Calculated properties

Calculations on the decomposition of surface-bound SiH2(CH3)2 to surface-bound SiH(CH3)2 and hydrogen adatom on Ni(111) with harmonic transition-state theory on RPBE//rev-vdW-DF2 (remark: it probably has a faster way to split; no saddle was found on the path) yield a log10(k_rev/s⁻¹) at 300 °C, per site at unit coverages of 3.2 and a log10 of the reactive sticking probability at 300 °C of -4.1.